DFT results

1. Co(Me-amd)2 adsorbed on Co/Si-terminated CoSi(100) precovered with 2.6 Me-amd per nm², 1.56 nm² cell, Me-amd: N,N'-dimethylacetamidinate: optB88-vdW//rev-vdW-DF2 (remark: the same calculation in rev-vdW-DF2 missed its lab check on clean surfaces; the surface itself rearranges; the layer rearranges into a higher form than its reference, and a lower one may exist) E$_{ads}$ (negative if bound) -1.37 eV, coverage-induced change in adsorption energy from the clean surface (positive if weaker) 3.53 eV